DFT-PBEsol run on GaSn2Bi (I-42d) finished: crystal density = 6.41 g/cm³, energy above the lowest-energy combination of other phases = 80 meV atom⁻¹, density of states at the Fermi level = 0.13 per eV per atom
r²SCAN+rVV10 run on In6WO12 (R-3) finished: crystal density = 7.62 g/cm³, energy above the lowest-energy combination of other phases = 3 meV atom⁻¹, atomisation energy per atom = 5.08 eV/atom